## rutile-phase TiO2 containing 2 Al and 2 Sb in place of Ti atoms per 8 formula units, lowest arrangement found, stress-free, space group Cmmm, the ideal rutile cell's axes a ≤ b, single domain at 0 K and fixed strain
r2SCAN+rVV10 with PBEsol's Born charges and ε∞ results
remark: this method missed its lab check; undoped rutile TiO2 comes out much too soft
smallest principal component of the static permittivity tensor: 17.5
second-largest principal static dielectric constant: 28.1
max. principal static k-value: 69.1